T-phase (P4mm) PbTiO3 (001) layer between two grounded Pt (001) contacts, 9 cation planes thick, ending in TiO2, fcc Pt strained to fit the film, abrupt single-domain model by r²SCAN+rVV10 (remark: not checked against measurements) -> principal strain ε_min of the electrode constrained to the film lattice (negative if compressive) -1.4 %, algebraically larger principal strain of the electrode made commensurate with the film (compression negative) -1.4 %
short-circuited TiN(111)/Zn0.67Mg0.33O(0001)/TiN(111) capacitor with a wurtzite film and N-terminated electrodes, single-domain film of 8 cation layers, zigzag-chain ordering of the minority cation, abrupt interfaces, rocksalt TiN coherently strained to the film by r²SCAN+rVV10 (remark: not checked against measurements) -> principal strain ε_min of the electrode constrained to the film lattice (negative if compressive) -6.1 %, algebraically larger principal strain of the electrode made commensurate with the film (compression negative) -6.1 %
polar Pca2_1 Hf0.5Zr0.5O2(001) slab between the (110) faces of two tungsten electrodes shorted together, 8-cation-layer monodomain film, cation-ordered, biaxially strained by -1%, sharp interfaces, bcc W electrodes strained to the film lattice, P referenced to cubic fluorite by r²SCAN+rVV10 (remark: not checked against measurements) -> principal strain ε_min of the electrode constrained to the film lattice (negative if compressive) -0.7 %, algebraically larger principal strain of the electrode made commensurate with the film (compression negative) 1.1 %
short-circuited Pt(111)/wurtzite Ga0.67Sc0.33N(0001)/Pt(111) capacitor, single-domain film of 8 cation layers, minority cations ordered in zigzag chains, sharp interfaces, fcc Pt electrodes strained to the film lattice by r²SCAN+rVV10 (remark: not checked against measurements) -> principal strain ε_min of the electrode constrained to the film lattice (negative if compressive) 2.9 %, algebraically larger principal strain of the electrode made commensurate with the film (compression negative) 2.9 %
a shorted capacitor of wurtzite Al0.75Sc0.25N (0001) between Hf(0001) electrodes, 8 cation planes thick, ordered alloy with zigzag chains of the rarer cation, hcp Hf strained to fit the film, single domain by r²SCAN+rVV10 (remark: not checked against measurements) -> principal strain ε_min of the electrode constrained to the film lattice (negative if compressive) 0.8 %, algebraically larger principal strain of the electrode made commensurate with the film (compression negative) 1.4 %
a shorted capacitor of wurtzite AlN (0001) between VN(110) electrodes, 8 cation planes thick, rock-salt VN strained to fit the film, abrupt single-domain model by r²SCAN+rVV10 (remark: not checked against measurements) -> principal strain ε_min of the electrode constrained to the film lattice (negative if compressive) -7.3 %, algebraically larger principal strain of the electrode made commensurate with the film (compression negative) -5.4 %
T-phase (P4mm) BaTiO3 (001) layer between two grounded Pd (001) contacts, 16 cation planes thick, ending in TiO2 below and BaO above, fcc Pd strained to fit the film, abrupt single-domain model by r²SCAN+rVV10 (remark: not checked against measurements) -> principal strain ε_min of the electrode constrained to the film lattice (negative if compressive) 1.7 %, algebraically larger principal strain of the electrode made commensurate with the film (compression negative) 1.7 %
polar Pca2_1 ZrO2(001) slab between the (110) faces of two molybdenum electrodes shorted together, 8 cation monolayers, bcc molybdenum epitaxially strained to the film, atomically sharp interfaces, single domain, P measured from cubic fluorite by r²SCAN+rVV10 (remark: not checked against measurements) -> principal strain ε_min of the electrode constrained to the film lattice (negative if compressive) 1.2 %, algebraically larger principal strain of the electrode made commensurate with the film (compression negative) 3.0 %